| Formula | System | Theory | Remark | Result |
|---|---|---|---|---|
| RuCp2 adsorbed on Si(111), with one CH3 on each top Si atom | molecular adsorption, coverage 0.87 nm⁻² | ωB97M-V//r²SCAN+rVV10 | not checked against measurements | adsorbate binding energy E_b (more negative = stronger binding) -0.45 eV |
| hexafluorobutadiene adsorbed on θ-TaN(0001), with a full layer of NH in the places of the next N | coverage 1.12 per nm², intact | r²SCAN+rVV10 | not checked against measurements; an idealized termination | adsorbate binding energy E_b (more negative = stronger binding) -0.51 eV |
| Hf(NEtMe)4 adsorbed on hydroxylated monoclinic ZrO2(-111), with 4.5 bridging OH per nm² | molecular adsorption, coverage 0.75 nm⁻² | HSE06-D3//r²SCAN+rVV10 | not checked against measurements; at best metastable, as a reacted form is lower in r2SCAN+rVV10; a bond of the surface opens | adsorbate binding energy E_b (more negative = stronger binding) -2.45 eV |
| CoCp2 adsorbed on amorphous HfO2 with 6.7 OH per nm² | molecular adsorption, coverage 0.84 nm⁻² | HSE06-D3//r²SCAN+rVV10 | not checked against measurements; one small patch, and a learned potential made the glass | adsorbate binding energy E_b (more negative = stronger binding) -1.26 eV |
| acetic acid adsorbed on amorphous Si3N4 with 4.3 NH2 and 4.3 NH per nm² | molecular adsorption, coverage 0.86 nm⁻² | HSE06-D3//r²SCAN+rVV10 | not checked against measurements; one small patch, and a learned potential made the glass; the surface is metastable, as it has a lower form | adsorbate binding energy E_b (more negative = stronger binding) -1.05 eV |
| Mo(C6H6)2 adsorbed on diamond(100)-(2×1) with one H on each dimer atom | molecular adsorption, coverage 0.99 nm⁻² | HSE06-D3//r²SCAN+rVV10 | not checked against measurements | adsorbate binding energy E_b (more negative = stronger binding) -0.54 eV |
| 3-hexyne adsorbed on bare Co(0001) | molecular adsorption, coverage 0.68 nm⁻² | r²SCAN+rVV10 | this method missed its lab check | adsorbate binding energy E_b (more negative = stronger binding) -3.17 eV |
| Ir(EtCp)(chd) adsorbed on Ir(211) | chd: 1,3-cyclohexadiene | rev-vdW-DF2 | this method missed its lab check | adsorption energy ΔE_ads (exothermic negative) -4.97 eV; formation energy relative to Ir(s), CH4(g) and H2(g) 9.22 eV |
| adsorbed C2H2 on Rh(111) with preadsorbed O at 11.9 atoms/nm² | surface cell area 1.01 nm² | rev-vdW-DF2 | this method missed its lab check on clean surfaces; the layer rearranges into a higher form than its reference, and a lower one may exist | adsorption energy ΔE_ads (exothermic negative) -1.61 eV; ΔΔE_ads vs. clean surface (positive = weaker binding) 1.25 eV |
| dicobalt hexacarbonyl tert-butylacetylene adsorbed on amorphous Al2O3 with 7.2 OH per nm² | molecular adsorption, coverage 0.45 nm⁻² | HSE06-D3//r²SCAN+rVV10 | not checked against measurements; one small patch, and a learned potential made the glass; the surface is metastable, as it has a lower form | adsorbate binding energy E_b (more negative = stronger binding) -1.23 eV |
| HCOOH on Ru(0001) precovered with 0.25 ML O in hcp sites, (2×2) cell | molecular adsorption, coverage 0.99 nm⁻² | r²SCAN+rVV10 | not checked against measurements | adsorbate binding energy E_b (more negative = stronger binding) -1.29 eV |
| atomic H adsorbed on GaAs(110), with one OH on each top Ga and one H on each top As | 0.74/nm² coverage | rev-vdW-DF2//r²SCAN+rVV10 | not checked against measurements; the surface is metastable, as it has a lower form; at best metastable, as a reacted form is lower in r2SCAN+rVV10; a bond of the surface opens | adsorbate binding energy E_b (more negative = stronger binding) -0.90 eV; adsorption energy with respect to 1/2 H2(g) 1.53 eV |